crystal & space group & theory & calculated minimum vertical band gap [eV] \\
\hline
GaAl$_2$SbP$_2$ & Cm, #8 & hybrid DFT (HSE06) & 1.440 \\